Calculated properties

HSE06 on r2SCAN+rVV10 geometries gives a slab model of the tetragonal HfO2 (100) surface (P42/nmc, free-standing, 8 cation layers) (indexed to lattice parameters 3.6, 3.6 and 5.2 Å, peroxo groups on both faces, from 1 added O per 37 Å² cell on each) (remark: not checked against measurements; it may have no barrier to the lower form; only metastable) a surface energy (mean of both faces, relative to the crystal and free O2 at 0 K) of 1.68 J/m2, an energy relative to the bulk monoclinic (P21/c) phase and free O2 at 0 K of 636.5 meV per cation and a magnitude of the difference between its faces' vacuum levels of 0.00 eV.